| compound | system | functional | remark | shortest Al-C bond distance [angstrom] | longest Al-C bond distance [angstrom] | adsorbate–substrate bond distance d(Al–N) [angstrom] | height z (z = 0 at the top heavy atom of the adsorbate-free surface) [angstrom] |
|---|---|---|---|---|---|---|---|
| TiN(111), with a full layer of NH in the places of the next N | Al atom (bonded to 3 C, and to N of the surface) of intact adsorbed AlEt3, coverage 1.08 per nm² | r²SCAN+rVV10 | an idealized termination | 2.01 | 2.02 | 2.04 | 2.2 |